{"compound": "Hf4Bi5Sb3", "space_group": "Fmm2", "method": "r2SCAN", "density [g/cm³]": 11.33, "mean nearest-neighbour distance [angstrom]": 3.058, "unit cell dimension a [angstrom]": 8.480, "b-axis lattice constant [angstrom]": 8.481, "c lattice constant [angstrom]": 17.31, "mean Sb–neighbor distance (5 nearest neighbors) [angstrom]": 3.060}
{"compound": "Ca3ScNBiSb", "space_group": "C2/c, No. 15", "method": "r2SCAN", "density [g/cm³]": 4.882, "mean nearest-neighbour distance [angstrom]": 2.629, "unit cell dimension a [angstrom]": 6.562, "b-axis lattice constant [angstrom]": 16.12, "c lattice constant [angstrom]": 6.563, "conventional-cell β [°]": 92.67}
{"compound": "Ba3SrS2H4", "space_group": "Cm, No. 8", "method": "r2SCAN", "density [g/cm³]": 3.820, "mean nearest-neighbour distance [angstrom]": 2.734, "unit cell dimension a [angstrom]": 16.38, "b-axis lattice constant [angstrom]": 4.435, "c lattice constant [angstrom]": 7.686, "conventional-cell β [°]": 117.9}
{"compound": "Ni2SnO4 (nickel tin oxide)", "space_group": "Fd-3m, No. 227", "method": "r2SCAN", "density [g/cm³]": 6.415, "mean nearest-neighbour distance [angstrom]": 2.003, "unit cell dimension a [angstrom]": 8.534, "mean Sn–neighbor distance (4 nearest neighbors) [angstrom]": 1.981}
{"compound": "Ta2NbHfO8", "space_group": "Pmmm", "method": "r2SCAN", "density [g/cm³]": 8.780, "mean nearest-neighbour distance [angstrom]": 2.032, "unit cell dimension a [angstrom]": 3.020, "b-axis lattice constant [angstrom]": 6.874, "c lattice constant [angstrom]": 6.936, "mean Nb–neighbor distance (6 nearest neighbors) [angstrom]": 2.084}
{"compound": "Y6Zn3Si2Ge", "space_group": "C2/m, No. 12", "method": "r2SCAN", "density [g/cm³]": 5.391, "mean nearest-neighbour distance [angstrom]": 3.056, "unit cell dimension a [angstrom]": 10.15, "b-axis lattice constant [angstrom]": 6.874, "c lattice constant [angstrom]": 7.817, "conventional-cell β [°]": 104.2}
{"compound": "intermetallic Ba3CaSr4Cd8", "space_group": "R3m, No. 160", "method": "r2SCAN", "density [g/cm³]": 4.348, "mean nearest-neighbour distance [angstrom]": 3.175, "unit cell dimension a [angstrom]": 9.976, "c lattice constant [angstrom]": 22.62, "mean Ba–neighbor distance (7 nearest neighbors) [angstrom]": 3.680, "mean Ca–neighbor distance (7 nearest neighbors) [angstrom]": 3.475}
{"compound": "BaMo2WSe3 (barium molybdenum tungsten selenide)", "space_group": "P2_1/m, No. 11", "method": "r2SCAN", "density [g/cm³]": 7.809, "mean nearest-neighbour distance [angstrom]": 2.762, "unit cell dimension a [angstrom]": 9.035, "b-axis lattice constant [angstrom]": 4.497, "c lattice constant [angstrom]": 9.054, "conventional-cell β [°]": 119.9}